Computed values

Calculations on InGaZnO4 (R3m) with Si on 4% of the Zn sites (4.9×10²⁰ cm⁻³) (crystal with Ga and Zn in separate layers, periodic array of neutral dopants, at the undoped r2SCAN lattice, site symmetry m) with r²SCAN (remark: not checked against measurements) yield a lattice strain parallel to c on releasing the cell constraint of 0.253 %, a lattice strain ε⊥c for an unconstrained cell of 0.013 %, a linear lattice dilation per unit dopant density of 1.89 Å³ and a computed change in Eg due only to the lattice strain from the dopants of -0.015 eV.
Calculations on sulfur diffusing interstitially in CuAu-I ordered In0.5Ga0.5As (space group P-4m2) (an ordered alloy, path: the lowest for long-range travel within one plane, charge 0) with r²SCAN (remark: not checked against measurements) yield a migration energy of 0.87 eV.
Calculations on the lanthanum–lanthanum complex (La_Al–La_Al) in α-Al2O3 (charge +1, spin 1/2, about C1 symmetry, nucleus: O with 4 Al at 1.84 to 1.99 Å, 2.57 Å from the atom with the most spin) with r2SCAN on HSE06 geometries (remark: in a test radical the isotropic part was over 25% off the all-electron value) yield a ¹⁷O isotropic hyperfine coupling constant of -4.72 MHz and an anisotropic ¹⁷O hyperfine coupling constant b (A∥ = a + 2b) of -5.64 MHz.
With harmonic transition-state theory on r2SCAN+rVV10//rev-vdW-DF2, we obtain for the reaction Ni(CH2CHCH2)(Cp)* → Ni(CH2CCH2)(Cp)* + H* on Ni-terminated δ-Ni2Si(100) (axes b < a < c) precovered with 2.9 N(CH3)2 per nm² (surface cell area 1.05 nm²) (remark: the same calculation in rev-vdW-DF2 missed its lab check on clean surfaces' barriers; the layer rearranges into a higher form than its reference, and a lower one may exist; may be too fast, as any rise to the separated fragments isn't counted) a log10 γ (reaction probability per gas-phase collision with the surface, no blocking by the layer, 300 °C) of -0.4.
Calculations on gaseous RuCl2(CO)4 (name: tetracarbonyldichlororuthenium) with binary-encounter-Bethe (BEB) theory on Hartree-Fock orbitals with an ωB97M-V threshold (remark: not checked against measurements) yield an electron-impact ionization rate constant (Maxwellian EEDF, Te = 2 eV) of 4e-16 m³/s and an electron-impact ionization rate constant (Maxwellian EEDF, Te = 3 eV) of 3.4e-15 m³/s.
With RPBE on r2SCAN geometries, we obtain for one impact of a neutral 50 eV Ar atom on α-quartz SiO2(0001), bare and closed by Si–O–Si bridges (normal incidence, impact parameter 1.66 Å to a topmost O and 1.59 Å to a second O 0.2 Å below the top, T = 0 K) (remark: not checked against measurements; a longer run might end differently; one trajectory, not a mean) a lasting energy change of the relaxed slab holding the Ar and whatever left it, at rest, relative to the untouched slab and the free projectile of 3.03 eV.
With PBE0-D4//rev-vdW-DF2, we obtain for solid LiMg(hmds)3 (molecular crystal, space group P-1, 2 formula units per primitive cell) (remark: the same calculation in rev-vdW-DF2 missed its lab check on differences between like compounds) an electronic energy change on sublimation (no vibrational terms) of 124.4 kJ/mol, an enthalpy of sublimation at 298 K, estimated as the static sublimation energy minus 2RT of 119.4 kJ/mol and a dispersion component (D4) of the static energy of sublimation of 151.4 kJ/mol.
Calculations on an O atom (neighbours Ga at 1.82 Å (which has 4 O), Zn at 1.87 Å (4 O), Zn at 2.02 Å (4 O); 3.33 Å from the defect) at an O vacancy holding one H (charge -1; as H on metal; the missing O was bonded to 3 Ga; nearest metals Ga at 1.2 Å, Ga at 1.8 Å, Ga at 2.8 Å, Ga at 2.9 Å and Zn at 3.5 Å) in non-crystalline Ga-Zn oxide of metal composition Ga:Zn = 2:1 with r²SCAN (remark: not checked against measurements; a learned potential made the glass; metals trap two of the electrons; without the cell's charged background, about 0.2 eV higher per unit of positive charge; with the core hole its sign may differ) yield an initial-state oxygen 1s core-electron binding energy minus its mean value in the film without defects of -0.67 eV and a defect-induced initial-state shift in the O 1s binding energy of the same atom of -0.52 eV.